Calculations on BaAlSi4O3N5 in Cmc21 with r2SCAN shifted to the HSE06 gap yield a direct absorption onset at α = 1 μm⁻¹ of 4.86 eV, a calculated absorption threshold measured from the band-gap energy of 0.31 eV, a direct absorption onset at α = 10 μm⁻¹ of 6.31 eV, a direct optical absorption coefficient α at λ = 589 nm of 0.00 per μm and an ideal solar cell efficiency η (thickness L = 0.5 μm, direct absorption) of 0.0 %.